Simulation summary

Calculations on BaMn2As2 in I4/mmm (+3% biaxial strain in the (110) plane) with DFT-LDA yield a magnetization M of 0.00 Bohr magnetons per atom.

With GGA-PBE, we obtain for NbWTaSi6 in I4mm a theoretical density of 8.033 g/cm3, a mean NN distance of 2.655 Å, an a-axis lattice constant of 3.261 Å, a length of lattice vector c of 24.35 Å and a mean bond length between the Ta site and its 10 nearest neighbours of 2.698 Å.

With HSEsol, we obtain for a two-dimensional structure of boron nitride (uniaxially strained by +1.2% along a shortest lattice vector) a calculated band-gap energy of 5.78 eV.

Calculations on TiZrTe4 in P2/m (uniaxially strained by +2.4% along [010]) with rev-vdW-DF2 yield a longest Ti–neighbour distance in the first coordination sphere of 2.804 Å and a mean lateral strain ε_lat of -0.570 %.